the reaction Mo(acac)3(g) + 9 H2O(g) → Mo(s) + 15 CO(g) + 39/2 H2(g), acac: acetylacetonate | RPBE//rev-vdW-DF2 (remark: this method missed its lab check, putting depositions too far uphill) | electronic reaction energy 22.46 eV | reaction free energy with each gas at 1 bar (200 °C) 1.94 eV | reaction free energy with each gas at 1 bar (300 °C) -1.38 eV | reaction free energy with each gas at 1 bar (400 °C) -4.73 eV
the reaction Ru(CH2CHCHCH2)(PhEt)(g) + 2 N2H4(g) → Ru(s) + PhEt(g) + 4 HCN(g) + 5 H2(g), PhEt: ethylbenzene | rev-vdW-DF2 (remark: this method missed its lab check, putting depositions too far uphill) | electronic reaction energy 3.47 eV | reaction free energy with each gas at 1 bar (200 °C) -2.62 eV | reaction free energy with each gas at 1 bar (300 °C) -3.61 eV | reaction free energy with each gas at 1 bar (400 °C) -4.62 eV
the reaction Rh(C2H4)2(acac)(g) + 18 O3(g) → Rh(s) + 9 CO2(g) + 11/2 H2(g) + 18 O2(g) + 2 H2O(g), acac: acetylacetonate | RPBE//rev-vdW-DF2 (remark: this method missed its lab check, putting depositions too far uphill) | electronic reaction energy -62.24 eV | reaction free energy with each gas at 1 bar (200 °C) -72.96 eV | reaction free energy with each gas at 1 bar (300 °C) -75.04 eV | reaction free energy with each gas at 1 bar (400 °C) -77.10 eV